Calculated properties

## Ag₃AsSe₄ (space group P4̄3m), Cl-on-Se substitution (Cl_Se), substituted fraction x = 1/16
HSEsol results
remark: doubtful: the run may have ended in a false, metastable or unconverged electronic or spin state
mean density of states in a window of roughly ±0.4 eV centred on E_F: 0.268 states/eV per atom

## cubic perovskite NbBaO₃ (space group Pm3̄m), Si-on-Nb substitution (Si_Nb), substituted fraction x = 1/7
r²SCAN results
energy of substitution: 1.9 eV

## Mo₂TiS₅Se (space group Cm)
r²SCAN+D3(BJ) results
average interlayer spacing: 6.090 Å

## CaCu2GeSe4 (space group I-42m), (100) surface, 15.2 Å film
DFT-LDA results
remark: doubtful: it includes the strain energy of another functional's geometry
γ_surf: 0.8 J/m^2